Li2ZnBe3B2O8 in P-4
functional: PBE0
bandgap calculated with the PBE0 hybrid functional: 8.19 eV

tetragonal Sr₂BeSi₂O₇ in P4₂/mnm
functional: PBE0
bandgap calculated with the PBE0 hybrid functional: 7.43 eV

tetragonal ordered Mg₀.₅Zn₀.₅Be₃O₄ in I-4m2
functional: PBE0
bandgap calculated with the PBE0 hybrid functional: 7.55 eV

Li3Zn2Be8B3O16 in P-4
functional: PBE0
bandgap calculated with the PBE0 hybrid functional: 7.99 eV